DFT results

The reaction WOCl4 → WOCl3* + Cl* at a full inhibitor layer of aniline (bound by aniline → C6H6N* + ½ H2; 2.7 per nm²), less one molecule per cell, on pristine W(110) (surface cell area 1.48 nm², p = 10 Pa) was studied in transition-state theory on r²SCAN+rVV10 (remark: not checked against measurements; an unconfirmed saddle; with estimated vibrations), where its log10 of the prefactor of the reaction from the adsorbed state in s⁻¹ (400 °C) equals 13.2 and its log10 of the rate constant of the reaction from the adsorbed state in s⁻¹ (400 °C) equals 12.4.
Within r²SCAN+rVV10, the reaction GaCl3 → GaCl2* + Cl* at a full inhibitor layer of (dimethylamino)trimethylsilane (bound by SiMe3(NMe2) + H* → SiC3H9* + C2H7N; 2.5 per nm²) on amorphous HfO2 with 6.7 OH per nm² (1.19 nm² cell) (remark: one patch of a glass that a learned potential made) is found to have a reacting Ga-O distance at the transition state of 1.88 Å, a reacting Cl-Hf distance at the transition state of 2.79 Å and a reacting Ga-Cl distance at the transition state of 3.05 Å.
The reaction O-H* + AlH3(NMe3) → O-AlH2(NMe3)* + H2 (AlH3(NMe3) = trihydrido(trimethylamine)aluminium) at a full inhibitor layer of (dimethylamino)trimethylsilane (bound by SiMe3(NMe2) + H* → SiC3H9* + C2H7N; 0.7 per nm²) on model SiOCH: methylated a-SiO2, 2.8 Si-CH3 nm⁻², 1.4 OH nm⁻² (surface cell area 1.45 nm², p = 10 Pa) was studied in transition-state theory on r²SCAN+rVV10 (remark: not checked against measurements; one patch of a glass that a learned potential made; the slab may have a lower form; with estimated vibrations), where its log10 of the prefactor of the reaction from the adsorbed state in s⁻¹ (250 °C) equals 11.6 and its log10 of the rate constant of the reaction from the adsorbed state in s⁻¹ (250 °C) equals -0.9.
Within transition-state theory on rev-vdW-DF2//r²SCAN+rVV10, the reaction LaCp3 → La(C5H5)2* + C5H5* (LaCp3 = tris(cyclopentadienyl)lanthanum) at a full inhibitor layer of butanethiol (bound by BuSH → C4H9S* + ½ H2; 5.6 per nm²) on clean TiN(100) (surface cell area 1.78 nm², p = 10 Pa) (remark: not checked against measurements; a surface atom is drawn up, over an unknown barrier; from a constrained structure, not a true saddle; its electronic state is in doubt; the inhibitors move aside, over an unknown barrier; the reference layer relaxed to a lower form; the top may be a constrained point on the way into the layer; with estimated vibrations) is found to have a log10 of the rate constant of the reaction from the adsorbed state in s⁻¹ (250 °C) of -73.5.
The reaction [C6H6N]* + HfCl4 → Cl* + [C6H6N]HfCl3* at a full inhibitor layer of aniline (bound by aniline → C6H6N* + ½ H2; 3.9 per nm²), less one molecule per cell, on Mo(110) + (2×1)-O(3-fold hollow) at θ = 1/2 (surface cell area 1.82 nm², p = 10 Pa) was studied in transition-state theory on r²SCAN+rVV10 (remark: not checked against measurements; from a constrained structure, not a true saddle; the product can fall back, so it assumes a further step that takes 1 s; the top may be a constrained point on the way into the layer; with estimated vibrations), where its log10 of the net rate per site in s⁻¹, ignoring competing reactions (150 °C) equals -6.2, its log10 of the net rate per site in s⁻¹, ignoring competing reactions (250 °C) equals -7.6 and its log10 of the net rate per site in s⁻¹, ignoring competing reactions (350 °C) equals -8.6.
Within transition-state theory on rev-vdW-DF2//r²SCAN+rVV10, the reaction Ru(acac)3 → C15H20O6Ru* + H* (by C-H scission; Ru(acac)3 = tris(acetylacetonato)ruthenium) on pristine Co(0001) (surface cell area 1.47 nm², p = 10 Pa) (remark: this method missed its lab check on sticking probabilities; a higher saddle may lie on the way; with estimated vibrations) is found to have a log10 of the reverse rate constant in s⁻¹ (250 °C) of 7.1 and a log10 of the reaction probability per collision (250 °C) of 0.0.
The initial uptake of bis(cyclopentadienyl)ruthenium with no inhibitor on bare Ru(0001) versus α-cristobalite SiO2(101) with 4.9 Si-H per nm² (gas-phase precursor at a pressure of 10 Pa) was studied in transition-state theory on rev-vdW-DF2//r²SCAN+rVV10 (no better than guessing on published processes) (remark: this method missed its lab check on sticking probabilities; first steps on ideal surfaces, not a film's selectivity; this approach missed its lab check on selectivity; uptake on Ru(0001) may be too high), where its log10 of the uptake rate on Ru(0001) over that on H-terminated cristobalite (150 °C) equals 27.7, its log10 of the uptake rate on Ru(0001) over that on H-terminated cristobalite (250 °C) equals 22.3 and its log10 of the uptake rate on Ru(0001) over that on H-terminated cristobalite (350 °C) equals 18.9.
Within HSE06-D3(BJ)//r²SCAN+rVV10, the reaction Mo(NtBu)2(NMe2)* + H2 → MoH(NtBu)(NHtBu)(NMe2)* on amorphous WO3 with 4.1 OH per nm² (a model of tungsten's native oxide), carrying the product of O-H* + Mo(NtBu)2(NMe2)2 → O-Mo(NtBu)2(NMe2)* + HNMe2 (1.46 nm² cell) (remark: not checked against measurements; one patch of a glass that a learned potential made; the precursor's own reaction is doubtful) is found to have an activation barrier (from the adsorbed state) of 1.67 eV, a transition-state energy (relative to the separated reactants) of 1.59 eV and a reaction energy (from the separated reactants to the adsorbed products) of -0.29 eV.